GW (G₀W₀@PBEsol) gives the (010) surface of ZnSiO3 (Pnc2) (7.2 Å film) a computed minimum direct band gap of 5.471 eV.

HISS predicts that the (001) surface of RbSrCl3 (Pnma) (7.6 Å film) has a computed minimum direct band gap of 6.423 eV.

r2SCAN gives HgZn4Te5 (Imm2) a computed minimum direct band gap of 1.132 eV.

PBEsol+D3 predicts that the (010) surface of Ca5S4Se (C2/m) (6.0 Å film) has a computed minimum direct band gap of 1.310 eV.

HISS gives the (100) surface of CdSbP (C2) (8.8 Å film) a computed minimum direct band gap of 1.349 eV.

PBEsol gives the (100) surface of AcOCl (P4/nmm) (4.2 Å film) a computed minimum direct band gap of 4.671 eV.

r2SCAN predicts that a (010)-oriented surface of monoclinic ordered Ga0.5Al0.5As0.25Sb0.75 (Cm) (6.4 Å thin film) has a computed minimum direct band gap of 0.517 eV.

PBEsol predicts that the (100) surface of Cs2OsO2Cl4 (I4/mmm) (10.8 Å film) has a computed minimum direct band gap of 1.213 eV.